| Formula | Case | Theory | Remark | Result |
|---|---|---|---|---|
| neutral In atom interacting with a second neutral In atom in vacuum | pair energy minus the sum of the isolated-atom energies, lowest state found | scalar-relativistic ωB97M-V | not checked against measurements | interaction energy at a separation of 0.35 Å 9062.7 eV; interaction energy at a separation of 0.4 Å 6278.1 eV; interaction energy at a separation of 0.45 Å 4555.6 eV; interaction energy at a separation of 0.5 Å 3397.9 eV; interaction energy at a separation of 0.6 Å 1935.5 eV; interaction energy at a separation of 0.7 Å 1116.2 eV |
| free pair of neutral chromium and gallium atoms | pair energy minus the sum of the isolated-atom energies, lowest state found | scalar-relativistic Hartree-Fock | not checked against measurements | interaction energy at a separation of 0.25 Å 7999.1 eV; interaction energy at a separation of 0.3 Å 5188.7 eV; interaction energy at a separation of 0.35 Å 3558.2 eV; interaction energy at a separation of 0.4 Å 2510.1 eV; interaction energy at a separation of 0.45 Å 1730.7 eV; interaction energy at a separation of 0.5 Å 1220.4 eV |
| an isolated pair of neutral K and Kr atoms | lowest electronic state found, relative to the separate atoms | scalar-relativistic CCSD(T) | not checked against measurements | interaction energy at a separation of 0.9 Å 207.7 eV; interaction energy at a separation of 1 Å 141.2 eV; interaction energy at a separation of 1.1 Å 97.82 eV; interaction energy at a separation of 1.2 Å 69.98 eV; interaction energy at a separation of 1.3 Å 51.00 eV; interaction energy at a separation of 1.4 Å 37.97 eV |
| free pair of neutral carbon and neon atoms | pair energy minus the sum of the isolated-atom energies, lowest state found | scalar-relativistic Hartree-Fock | not checked against measurements | interaction energy at a separation of 0.07 Å 7918.6 eV; interaction energy at a separation of 0.1 Å 4737.9 eV; interaction energy at a separation of 0.125 Å 3331.2 eV; interaction energy at a separation of 0.15 Å 2446.3 eV; interaction energy at a separation of 0.2 Å 1451.9 eV; interaction energy at a separation of 0.25 Å 953.6 eV |
| free pair of neutral phosphorus and platinum atoms | pair energy minus the sum of the isolated-atom energies, lowest state found | scalar-relativistic r2SCAN | not checked against measurements | interaction energy at a separation of 0.6 Å 914.0 eV; interaction energy at a separation of 0.7 Å 541.0 eV; interaction energy at a separation of 0.8 Å 330.6 eV; interaction energy at a separation of 0.9 Å 202.6 eV |
| free pair of neutral oxygen and titanium atoms | pair energy minus the sum of the isolated-atom energies, lowest state found | scalar-relativistic PBE0 | not checked against measurements | interaction energy at a separation of 0.125 Å 8871.2 eV; interaction energy at a separation of 0.15 Å 6498.1 eV; interaction energy at a separation of 0.2 Å 3765.4 eV; interaction energy at a separation of 0.25 Å 2342.4 eV; interaction energy at a separation of 0.3 Å 1549.6 eV; interaction energy at a separation of 0.35 Å 1082.0 eV |
| free pair of neutral rubidium and indium atoms | pair energy minus the sum of the isolated-atom energies, lowest state found | scalar-relativistic LDA | not checked against measurements | interaction energy at a separation of 2.2 Å 2.480 eV; interaction energy at a separation of 2.4 Å 1.011 eV; interaction energy at a separation of 2.6 Å 0.253 eV; interaction energy at a separation of 2.8 Å -0.190 eV; interaction energy at a separation of 3 Å -0.526 eV |
| free pair of neutral helium and sodium atoms | pair energy minus the sum of the isolated-atom energies, lowest state found | scalar-relativistic MP2 | not checked against measurements | interaction energy at a separation of 0.05 Å 4641.4 eV; interaction energy at a separation of 0.07 Å 2992.2 eV; interaction energy at a separation of 0.1 Å 1815.3 eV; interaction energy at a separation of 0.125 Å 1291.6 eV; interaction energy at a separation of 0.15 Å 956.3 eV; interaction energy at a separation of 0.2 Å 565.7 eV |